First-principles data

monoclinic calcium pyrovanadate (Ca2V2O7) [C2/m] by r²SCAN shifted to the HSE06 gap -> threshold energy for direct absorption of 1 per micrometer 4.93 eV, theoretical E_onset − E_g 0.16 eV, threshold energy for direct absorption of 10 per micrometer 5.00 eV, optical absorption coefficient for vertical transitions at a wavelength of 589 nm 0.00 per μm, ideal solar cell efficiency for a 0.5 μm thick absorber with direct absorption only 0.0 %
C8H7BF3K [Pca21] by r²SCAN+rVV10 shifted to the HSE06 gap -> threshold energy for direct absorption of 1 per micrometer 4.19 eV, theoretical E_onset − E_g 0.07 eV, threshold energy for direct absorption of 10 per micrometer 4.26 eV, optical absorption coefficient for vertical transitions at a wavelength of 589 nm 0.00 per μm, ideal solar cell efficiency for a 0.5 μm thick absorber with direct absorption only 0.0 %
trigonal NaLiReCl6 [P-31c] by r²SCAN shifted to the HSE06 gap -> threshold energy for direct absorption of 1 per micrometer 3.17 eV, theoretical E_onset − E_g 0.13 eV, threshold energy for direct absorption of 10 per micrometer 3.31 eV, optical absorption coefficient for vertical transitions at a wavelength of 589 nm 0.00 per μm, ideal solar cell efficiency for a 0.5 μm thick absorber with direct absorption only 2.2 %
CsCaScF6 [Imma] by r²SCAN shifted to the HSE06 gap -> threshold energy for direct absorption of 1 per micrometer 8.49 eV, theoretical E_onset − E_g 0.12 eV, threshold energy for direct absorption of 10 per micrometer 8.93 eV, optical absorption coefficient for vertical transitions at a wavelength of 589 nm 0.00 per μm, ideal solar cell efficiency for a 0.5 μm thick absorber with direct absorption only 0.0 %
hexagonal Er(ClO4)3 [P63/m] by r²SCAN shifted to the HSE06 gap (remark: 4f levels left out) -> threshold energy for direct absorption of 1 per micrometer 7.59 eV, theoretical E_onset − E_g 0.32 eV, threshold energy for direct absorption of 10 per micrometer 7.90 eV, optical absorption coefficient for vertical transitions at a wavelength of 589 nm 0.00 per μm, ideal solar cell efficiency for a 0.5 μm thick absorber with direct absorption only 0.0 %
monoclinic CsFeBP2O8(OH) [P21/c] by r²SCAN+U shifted to the HSE06 gap -> threshold energy for direct absorption of 1 per micrometer 4.21 eV, theoretical E_onset − E_g 0.04 eV, threshold energy for direct absorption of 10 per micrometer 4.36 eV, optical absorption coefficient for vertical transitions at a wavelength of 589 nm 0.00 per μm, ideal solar cell efficiency for a 0.5 μm thick absorber with direct absorption only 0.0 %
Gd3AcV4O16 [C222] by r²SCAN shifted to the HSE06 gap -> threshold energy for direct absorption of 1 per micrometer 4.79 eV, theoretical E_onset − E_g 0.25 eV, threshold energy for direct absorption of 10 per micrometer 5.19 eV, optical absorption coefficient for vertical transitions at a wavelength of 589 nm 0.00 per μm, ideal solar cell efficiency for a 0.5 μm thick absorber with direct absorption only 0.0 %
CsTlAl2Cl8 [R-3] by r²SCAN+rVV10 shifted to the HSE06 gap -> threshold energy for direct absorption of 1 per micrometer 5.97 eV, theoretical E_onset − E_g 0.04 eV, threshold energy for direct absorption of 10 per micrometer 6.43 eV, optical absorption coefficient for vertical transitions at a wavelength of 589 nm 0.00 per μm, ideal solar cell efficiency for a 0.5 μm thick absorber with direct absorption only 0.0 %
orthorhombic potassium aluminum carbonate hydroxide (KAl(CO3)(OH)2) [Cmcm] by r²SCAN shifted to the HSE06 gap -> threshold energy for direct absorption of 1 per micrometer 7.89 eV, theoretical E_onset − E_g 0.67 eV, threshold energy for direct absorption of 10 per micrometer 8.01 eV, optical absorption coefficient for vertical transitions at a wavelength of 589 nm 0.00 per μm, ideal solar cell efficiency for a 0.5 μm thick absorber with direct absorption only 0.0 %
monoclinic K2Sr3Br8 [C2/m] by r²SCAN+rVV10 shifted to the HSE06 gap -> threshold energy for direct absorption of 1 per micrometer 5.87 eV, theoretical E_onset − E_g 0.14 eV, threshold energy for direct absorption of 10 per micrometer 6.54 eV, optical absorption coefficient for vertical transitions at a wavelength of 589 nm 0.00 per μm, ideal solar cell efficiency for a 0.5 μm thick absorber with direct absorption only 0.0 %
orthorhombic BaB5O7F3 [Cmc21] by r²SCAN shifted to the HSE06 gap -> threshold energy for direct absorption of 1 per micrometer 9.19 eV, theoretical E_onset − E_g 0.72 eV, threshold energy for direct absorption of 10 per micrometer 9.68 eV, optical absorption coefficient for vertical transitions at a wavelength of 589 nm 0.00 per μm, ideal solar cell efficiency for a 0.5 μm thick absorber with direct absorption only 0.0 %
rhombohedral CaCd2Cl6 [R3] by r²SCAN+rVV10 shifted to the HSE06 gap -> threshold energy for direct absorption of 1 per micrometer 5.28 eV, theoretical E_onset − E_g 0.26 eV, threshold energy for direct absorption of 10 per micrometer 5.71 eV, optical absorption coefficient for vertical transitions at a wavelength of 589 nm 0.00 per μm, ideal solar cell efficiency for a 0.5 μm thick absorber with direct absorption only 0.0 %
rhombohedral Bi3InO6 [R-3] by r²SCAN shifted to the HSE06 gap -> threshold energy for direct absorption of 1 per micrometer 3.42 eV, theoretical E_onset − E_g 0.04 eV, threshold energy for direct absorption of 10 per micrometer 3.77 eV, optical absorption coefficient for vertical transitions at a wavelength of 589 nm 0.00 per μm, ideal solar cell efficiency for a 0.5 μm thick absorber with direct absorption only 1.6 %
RbPbBiBr6 [P-31c] by r²SCAN shifted to the HSE06 gap + spin-orbit coupling -> threshold energy for direct absorption of 1 per micrometer 3.05 eV, theoretical E_onset − E_g 0.10 eV, threshold energy for direct absorption of 10 per micrometer 3.25 eV, optical absorption coefficient for vertical transitions at a wavelength of 589 nm 0.00 per μm, ideal solar cell efficiency for a 0.5 μm thick absorber with direct absorption only 4.1 %
trigonal BaTbPuO6 [P-31c] by r²SCAN shifted to the HSE06 gap (remark: 4f levels left out) -> threshold energy for direct absorption of 1 per micrometer 3.32 eV, theoretical E_onset − E_g 0.09 eV, threshold energy for direct absorption of 10 per micrometer 3.66 eV, optical absorption coefficient for vertical transitions at a wavelength of 589 nm 0.00 per μm, ideal solar cell efficiency for a 0.5 μm thick absorber with direct absorption only 2.1 %
monoclinic La2CoInO6 [P21/c] by r²SCAN+U shifted to the HSE06 gap -> threshold energy for direct absorption of 1 per micrometer 4.10 eV, theoretical E_onset − E_g 0.31 eV, threshold energy for direct absorption of 10 per micrometer 4.41 eV, optical absorption coefficient for vertical transitions at a wavelength of 589 nm 0.00 per μm, ideal solar cell efficiency for a 0.5 μm thick absorber with direct absorption only 0.0 %